{"compound": "dried non-crystalline SiO₂ with strained, surface-exposed Si and free OH at an areal density of 1.4 nm⁻²", "system": "surface Si atom (bonded to 3 O, and to C of the adsorbate; 1.4 Å below the adsorbate-free surface's top heavy atom) beside reacted GaEt3 (split into C4H10Ga (on O) and C2H5 (on Si)), coverage 0.69 per nm²", "method": "r²SCAN on r²SCAN+rVV10 geometries", "remark": "one small patch, and a learned potential made the glass; the surface is metastable, as it has a lower form; other products may be lower", "ground-state q_Bader(Si) [e]": 3.12, "QTAIM charge of Si in the presence of the core hole, including the hole's charge [e]": 3.00}
{"compound": "pristine p(2×2)-reconstructed Si(100) with buckled dimers", "system": "Si atom (bonded to 2 Cl, and to 2 Si of the surface) of intact adsorbed SiCl2, coverage 0.85 per nm²", "method": "r²SCAN on r²SCAN+rVV10 geometries", "remark": "at best metastable, as a reacted form is lower", "ground-state q_Bader(Si) [e]": 1.31, "QTAIM charge of Si in the presence of the core hole, including the hole's charge [e]": 0.42, "screening electrons gained by the adsorbate with the core hole (Bader count, which overstates charge transfer)": 1.26}